We ran r²SCAN with HSE06's shift on Hf15.7Ta15.1O69.2 glass (remark: a learned potential made the glass) and found that its calculated Tauc gap is 4.73 eV and its refractive index at 633 nm is 2.135.
When Hf18.5Al12.9Nb3.5O65.1 glass is calculated with r²SCAN+rVV10 (remark: a learned potential made the glass), the density is 7.027 g/cm³, the Young's modulus is 145 GPa, the mean coordination of the cations is 5.71, the mean bond length is 2.005 Å and the formation energy is -3.46 eV/atom.
When Al20.2Ba8.8Mg8.3Si6.6O47.1N9 glass is calculated with r2SCAN (remark: a learned potential made the glass), the static dielectric constant is 9.92.
We ran r2SCAN on amorphous Zn75Al25 oxide (remark: a learned potential made the glass) and found that its static dielectric constant is 12.6.
We ran r²SCAN+rVV10 on Hf12.9Ti12.9Al9.1O65.2 glass (remark: a learned potential made the glass) and found that its density is 6.139 g/cm³, its Young's modulus is 141 GPa, its mean coordination of the cations is 5.76, its mean bond length is 1.989 Å and its formation energy is -3.44 eV/atom.
When Si29.5B10Y2.1O21.7N36.9 glass is calculated with r²SCAN with HSE06's shift (remark: a learned potential made the glass), the calculated Tauc gap is 4.70 eV and the refractive index at 633 nm is 1.800.
When amorphous Mg36Al35Hf29 oxide is calculated with r2SCAN (remark: a learned potential made the glass), the static dielectric constant is 12.6.
When Al19.8Ti16.8O63.4 glass is calculated with r²SCAN+rVV10 (remark: a learned potential made the glass), the density is 3.551 g/cm³, the Young's modulus is 141 GPa, the mean coordination of the cations is 5.12, the mean bond length is 1.877 Å and the formation energy is -3.25 eV/atom.
We ran a learned potential on germanium-arsenic-tellurium glass (14 at.% Ge, 27 at.% As and 59 at.% Te) and found that its density is 5.246 g/cm³, its number density is 29.89 atoms/nm³ and its mean coordination is 2.651.
We ran r²SCAN with HSE06's shift on Ge11In10.6Sn10.6Zn4.4O63.4 glass (remark: a learned potential made the glass) and found that its calculated Tauc gap is 2.55 eV and its refractive index at 633 nm is 1.986.
When Zn19.4In13.9Si8.8O57.9 glass is calculated with r2SCAN (remark: a learned potential made the glass), the static dielectric constant is 13.0.
We ran r2SCAN on amorphous Ta51Si49 oxide (remark: a learned potential made the glass) and found that its static dielectric constant is 8.65.
We ran r2SCAN on amorphous Si38Zr36La26 oxide (remark: a learned potential made the glass) and found that its static dielectric constant is 15.3.
When amorphous Hf40Ta35Ba25 oxide is calculated with r²SCAN+rVV10 (remark: a learned potential made the glass), the density is 7.634 g/cm³, the Young's modulus is 85.8 GPa, the mean coordination of the cations is 6.44, the mean bond length is 2.281 Å and the formation energy is -3.42 eV/atom.
When amorphous Hf94Si6 oxide is calculated with r²SCAN+rVV10 (remark: a learned potential made the glass), the density is 8.939 g/cm³, the Young's modulus is 132 GPa, the mean coordination of the cations is 6.17, the mean bond length is 2.082 Å and the formation energy is -3.66 eV/atom.
We ran r²SCAN with HSE06's shift on Si32.7Ca3.6O52.8N10.8 glass (remark: a learned potential made the glass) and found that its calculated Tauc gap is 6.16 eV and its refractive index at 633 nm is 1.593.
We ran HSE06 on La21.8Si15.2O63 glass (remark: a learned potential made the glass) and found that its calculated gap with tail states is 5.45 eV.
We ran a learned potential on Si26.2Y9.2O61.4N3.2 glass and found that its density is 3.029 g/cm³, its number density is 70.65 atoms/nm³ and its mean coordination of the cations is 4.598.
When Hf16.7Al16La1.8Si1.8O63.7 glass is calculated with r²SCAN with HSE06's shift (remark: a learned potential made the glass), the calculated Tauc gap is 5.79 eV and the refractive index at 633 nm is 1.908.
We ran r²SCAN+rVV10 on Hf23.8Al7.9Zr5.5Si2.4O30.8N29.6 glass (remark: a learned potential made the glass) and found that its density is 7.943 g/cm³, its Young's modulus is 174 GPa, its mean coordination of the cations is 5.47, its mean bond length is 2.079 Å and its formation energy is -2.55 eV/atom.
When Si22.9Ta8.9O68.2 glass is calculated with HSE06 (remark: a learned potential made the glass), the calculated gap with tail states is 5.36 eV.
We ran r²SCAN+rVV10 on amorphous Hf50Al21Si18Nb11 oxide (remark: a learned potential made the glass) and found that its density is 6.498 g/cm³, its Young's modulus is 124 GPa, its mean coordination of the cations is 5.43, its mean bond length is 1.973 Å and its formation energy is -3.37 eV/atom.
We ran r²SCAN+rVV10 on Si26.2B11.2O48.7N13.7 glass (remark: a learned potential made the glass) and found that its density is 2.262 g/cm³, its Young's modulus is 75.8 GPa, its mean coordination of the cations is 3.67, its mean bond length is 1.590 Å and its formation energy is -2.36 eV/atom.
When germanium-arsenic-selenium glass (19 at.% Ge, 15 at.% As and 66 at.% Se) is calculated with r2SCAN (remark: a learned potential made the glass), the static dielectric constant is 8.62.
When iron-nickel-boron glass (65 at.% Fe, 7 at.% Ni and 28 at.% B) is calculated with r2SCAN (remark: a learned potential made the glass), the density is 7.292 g/cm³, the mean coordination is 12.0, the mean bond length is 2.416 Å and the formation energy is -0.0241 eV/atom.
When amorphous Sn47Ga22In22W9 oxide is calculated with r2SCAN (remark: a learned potential made the glass), the static dielectric constant is 13.9.
We ran r2SCAN on magnesium-titanium-iron-nickel glass (54 at.% Mg, 21 at.% Ti, 18 at.% Fe and 7 at.% Ni) (remark: a learned potential made the glass) and found that its density is 3.375 g/cm³, its mean coordination is 12.2, its mean bond length is 2.941 Å and its formation energy is 0.0806 eV/atom.
When Al24.7Si17.2O31.4N26.7 glass is calculated with r²SCAN with HSE06's shift (remark: a learned potential made the glass), the calculated Tauc gap is 4.88 eV and the refractive index at 633 nm is 1.835.
We ran r²SCAN with HSE06's shift on Al14.1Hf11.6Zr7.2La3.3O63.8 glass (remark: a learned potential made the glass) and found that its calculated Tauc gap is 5.54 eV and its refractive index at 633 nm is 1.974.
We ran r2SCAN on Al20.5Si13.4La3.4O62.7 glass (remark: a learned potential made the glass) and found that its calculated gap with tail states is 4.13 eV.
We ran r²SCAN+rVV10 on IGZO glass (Zn:Ga:In = 55:38:7) (remark: a learned potential made the glass) and found that its density is 5.515 g/cm³, its Young's modulus is 100 GPa, its mean coordination of the cations is 4.37, its mean bond length is 1.957 Å and its formation energy is -1.77 eV/atom.
When phosphorus-tellurium glass (11 at.% P and 89 at.% Te) is calculated with r²SCAN+rVV10 (remark: a learned potential made the glass), the density is 5.511 g/cm³, the Young's modulus is 19.1 GPa, the mean coordination is 2.32, the mean bond length is 2.763 Å and the formation energy is 0.144 eV/atom.